DFT results

Crystal  Symmetry  System  Method  Remark  Result  lab value
In2GaN3(11-20) slab  P3m1, No. 156  6.8 Å film  PBE+D3(BJ)  doubtful: it includes the strain energy of another functional's geometry  γ_surf 1.6 J m-2  -
Pb3Sn2SeTe4  I4mm  (100) surface, 6.7 Å film  r²SCAN  -  electron affinity 4.1 eV  -
CuAl3(111) slab  Pm-3m, No. 221  11.4 Å film  r²SCAN  doubtful: it includes the strain energy of another functional's geometry  γ_surf 0.8 J m-2  -
wurtzite AlP(10-10) slab  -  13.5 Å film  AM05  -  electron affinity 3.9 eV  -
ordered ZnS0.4Se0.4Te0.2(100) slab  Imm2, No. 44  6.0 Å film  PBEsol  -  γ_surf 0.4 J m-2  -
MnSnO3  R32, No. 155  -  rigid-ion Morse (force field)  not the ground state  isotropic shear modulus μ (Hill approximation) 71.02 GPa; Young's modulus E in the Hill approximation 183.2 GPa; second-order elastic constant C11 234.0 GPa; second-order elastic constant C12 100.3 GPa; second-order elastic constant C13 95.92 GPa; second-order elastic constant C33 256.3 GPa  -
Re3MoO12  P4/mmm, No. 123  -  r²SCAN  -  density of electronic states g(E) within roughly 0.4 eV on either side of the Fermi level 0.185 states/eV per atom  -
Ga4Te3Se  P3m1  Sb substituting for Te (site 2 of 3), 1 in 12  HSEsol  doubtful  total spin magnetic moment of the cell 0.500 μ_B; maximum local spin moment 0.107 μ_B  -
Fe4Ni(110) slab  I4/m, No. 87  4.5 Å film  PBE  -  computed energy band gap 0.0 eV  -
Zr2Ga  I4/mcm  neutral O interstitial, 24-atom cell  PBE  -  density of electronic states g(E) within roughly 0.4 eV on either side of the Fermi level 0.858 states/eV per atom  -
wurtzite InP  P63mc  (10-10) surface, 7.3 Å film  PET-MAD-S 1.6 (machine-learned potential)  -  γ_surf 0.6 J m-2  InP (F-43m): surface energy 0.86 J/m² ((110) face, fracture surface energy)
Pd2In3(10-10) slab  P-3m1, No. 164  12.0 Å film  optB86b-vdW  doubtful: it includes the strain energy of another functional's geometry  γ_surf 1.2 J m-2  -